TASK on r2SCAN geometries predicts that β-Ga2O3 (C2/m) with Ta on 2.5% of the Ga sites (9.5×10²⁰ cm⁻³) (periodic array of neutral dopants, site beside 6 O, at the undoped r2SCAN lattice, site symmetry m, no spin-orbit coupling) (remark: the same calculation in HSE06 missed its lab check) has an optical effective mass along a (undoped host with as many electrons in rigid bands) of 0.456 m_e, an optical effective mass along b (undoped host with as many electrons in rigid bands) of 0.433 m_e and an optical effective mass normal to a and b (undoped host with as many electrons in rigid bands) of 0.427 m_e.
TASK on r2SCAN geometries gives Ga_Mg-doped MgZnO₂ (Pmc2_1, 3.12% of Mg sites, 6.6×10^20 cm^-3) (ordered alloy, neutral dopants in a periodic supercell, undoped r2SCAN lattice parameters, without SOC) (remark: the same calculation in HSE06 missed its lab check) an optical effective mass along a (undoped host with as many electrons in rigid bands) of 0.446 m_e, an optical effective mass along b (undoped host with as many electrons in rigid bands) of 0.473 m_e and an optical effective mass along c (undoped host with as many electrons in rigid bands) of 0.458 m_e.
TASK on r2SCAN geometries gives MgZnO2 (Pmc21) with Cl on 3.12% of the O sites (1.3×10²¹ cm⁻³) (ordered alloy, periodic array of neutral dopants, site beside 2 Mg and 2 Zn, at the undoped r2SCAN lattice, site symmetry m, no spin-orbit coupling) (remark: the same calculation in HSE06 missed its lab check; another form is close in energy, and other methods may prefer it) an optical effective mass along a (undoped host with as many electrons in rigid bands) of 0.502 m_e, an optical effective mass along b (undoped host with as many electrons in rigid bands) of 0.531 m_e and an optical effective mass along c (undoped host with as many electrons in rigid bands) of 0.513 m_e.
r2SCAN predicts that MgZnO₂ in space group Pmc2₁ doped to 1.3×10²¹ cm⁻³ with F on the O sublattice (3.12% of sites) (ordered alloy, periodic array of neutral dopants, site beside 2 Mg and 2 Zn, at the undoped r2SCAN lattice, site symmetry m, no spin-orbit coupling) (remark: the same calculation in HSE06 missed its lab check; another form is close in energy, and other methods may prefer it) has an optical effective mass along a (undoped host with as many electrons in rigid bands) of 0.496 m_e, an optical effective mass along b (undoped host with as many electrons in rigid bands) of 0.516 m_e and an optical effective mass along c (undoped host with as many electrons in rigid bands) of 0.505 m_e.
LAK on r2SCAN geometries gives β-Ga₂O₃:Ta (C2/m) with [Ta] = 1.6×10²¹ cm⁻³ (4.17% of the Ga sites) (neutral impurity under periodic boundary conditions, site surrounded by 6 O, site-symmetry group m (C_s), cell held at the undoped r2SCAN lattice, without spin-orbit coupling) (remark: the same calculation in HSE06 missed its lab check) an optical effective mass along a (undoped host with as many electrons in rigid bands) of 0.498 m_e, an optical effective mass along b (undoped host with as many electrons in rigid bands) of 0.478 m_e and an optical effective mass normal to a and b (undoped host with as many electrons in rigid bands) of 0.475 m_e.